Computed values

magnesium nickel iridium oxide (Mg2NiIrO6) (space group R3, #146)
functional: r²SCAN+U
V/N: 10.2 A^3/atom